c-BN, C–vacancy defect pair (C_N–V_N), in the q = +2 charge state | DFT (r2SCAN) (remark: such values missed their lab check, which had only other elements) | initial-state B 1s binding-energy shift from the perfect crystal (one atom 1.2 Å from the defect's centre): 0.52 eV | initial-state B 1s binding-energy shift from the perfect crystal (mean over 2 atoms 2.0 Å from the defect's centre): -0.04 eV | initial-state B 1s binding-energy shift from the perfect crystal (mean over 2 atoms 2.3 Å from the defect's centre): 2.01 eV | initial-state B 1s binding-energy shift from the perfect crystal (one atom 2.7 Å from the defect's centre): 0.37 eV | initial-state B 1s binding-energy shift from the perfect crystal (one atom 3.0 Å from the defect's centre): 2.11 eV